compound & symmetry & system & functional & volume [Å³ per atom] \\
\hline
MoS2Se2W & Pm & biaxially strained by +1% in the (001) plane & rev-vdW-DF2 & 19.6 \\